Calculated properties

RbScO2 in R-3m, (11-20) surface, 8.0 Å film; GGA-PBE; electron affinity (EA) 1.06 eV
SnPtS₂Se₂ in No. 6, nanosheet, thickness 1 layer; HSE06@PBE (remark: doubtful); electron affinity (EA) 4.33 eV
(100)-oriented YTaO₄ surface in No. 119, 8.0 Å slab; HSE06@PBE; electron affinity (EA) 2.38 eV
(100)-oriented InGaAlAs₃ surface in No. 44, 8.2 Å slab; HSE06@PBE; electron affinity (EA) 3.76 eV
Sn₅ZnO₆ in No. 6, nanosheet, thickness 1 layer; HSE06@PBE (remark: doubtful); electron affinity (EA) 2.32 eV
HfZrS3Se in Pm, sheet, 1 layer; PBE0@PBE; electron affinity (EA) 4.46 eV
(11-20)-oriented 2H-SiGe surface, d_slab = 7.9 Å, hydrogen termination; HSE06@PBE; electron affinity (EA) 2.84 eV
(10-10)-oriented hexagonal GaP surface, 13.4 Å slab; DFT-LDA; electron affinity (EA) 4.08 eV [observed: GaP (F-43m): electron affinity 4 eV (300 K)]
SnGeO4 in Cmmm, (010) surface, 6.6 Å film; r²SCAN; electron affinity (EA) 6.26 eV
Sb₂Te₃ in No. 166, nanosheet, thickness 1 layer; HSE; electron affinity (EA) 4.09 eV
(010)-oriented Si₂N₂O surface in No. 36, 8.3 Å slab; HSE06@PBE; electron affinity (EA) 3.08 eV
InGaPSb in P3m1, (11-20) surface, 6.3 Å film; GGA-PBE; electron affinity (EA) 4.60 eV